DFT results

We ran r2SCAN on CaTaAsO6 in Pna21, orthorhombic and found that its shear elastic modulus is 98 GPa and its elastic modulus is 242 GPa. We ran r2SCAN on the (111) surface of LaY3Hf2Ta2N10 in P1 (remark: may be polar) and found that its surface energy per unit area is 1.65 J/m2. When CaLaLuHfO6 (001) in Pc, monoclinic is calculated with r2SCAN, the surface energy per unit area is 1.35 J/m2. We ran HSE06 on LiBi3O3SICl in P21/m, monoclinic and found that its calculated direct gap Eg^dir is 2.15 eV. When SrTh2SiBiSb in P3m1 is calculated with r2SCAN+rVV10, the shear elastic modulus is 34 GPa and the elastic modulus is 87 GPa. We ran r2SCAN+rVV10 on AgAuSc2O4 (11-1) in P2/m, monoclinic and found that its ionisation energy is 5.34 eV. When MgV2O6 in P-1 is calculated with r2SCAN+U, the crystallographic density Dx is 2.30 g/cm3 and the energy above the convex hull of competing phases is 69 meV/atom. When AgBi2Te4 in P-3m1, trigonal is calculated with r2SCAN+rVV10, the crystallographic density Dx is 7.54 g/cm3, the energy above the convex hull of competing phases is 41 meV/atom, the E_coh per atom is 2.78 eV atom⁻¹ and the density of states at the Fermi level is 0.38 per eV per atom. When SrHf(BO3)2 in R-3, rhombohedral is calculated with r2SCAN+U ΔSCF, scaled to measurement, the lowest Eu²⁺ 4f–5d absorption energy is 3.14 eV and the 5d → 4f emission energy Eem of Eu²⁺ is 2.88 eV. When the (100) surface of ThPt12 in I4/mmm is calculated with PBEsol, the surface energy per unit area is 1.72 J/m2. When the neutral point defect Va_O in Mg3MnO4 in Cmmm, orthorhombic is calculated with r2SCAN+U, the net magnetic moment of the vacancy supercell relative to the pristine supercell is 0.00 Bohr magnetons. We ran r2SCAN+rVV10 on BiAs3O6 in P4332 and found that its net spin moment is 0.00 μB per atom. We ran r2SCAN on UTaN3 (121) in Pnma, orthorhombic and found that its surface energy per unit area is 1.54 J/m2. We ran derived from HSE06, and from the study of doping limits (r2SCAN, against HSE06's band edges) on NaSbS2 in P1, triclinic and found that its energy difference between the n-type and p-type doping limits is 0.42 eV. When TlPbRu2O7 in Imma, orthorhombic is calculated with r2SCAN, the maximum atomic magnetic moment μ_max is 1.09 Bohr magnetons, the saturation magnetic polarisation Js is 0.00 T, the magnitude of the spin polarisation P at the Fermi energy is 0.00 % and the min(E_non-FM) − EFM is -48 meV per magnetic atom. We ran r2SCAN+rVV10 on Zn2InGa2As3Te2 in C2, monoclinic and found that its net spin moment is 0.00 μB per atom.